Simulation summary

Compound & Case & Method & Remark & ⁷¹Ga quadrupolar coupling constant C_Q [MHz] & Asymmetry parameter of the nuclear quadrupole interaction \\
\hline
amorphous phase of InGaZnO$_4$ (3 K/ps quench) & Ga atom (bonded to 4 O; 2.91 Å from the defect) at an O vacancy holding two H (charge 0; as two H on metals; the missing O was bonded to 2 In and 1 Ga; nearest metals Ga at 1.9 Å, In at 2.0 Å, In at 2.5 Å, Zn at 3.1 Å and Ga at 3.4 Å) & r2SCAN & such values missed their lab check; a learned potential made the glass; the sign means little, as η is near 1 & 23.9 & 0.99 \\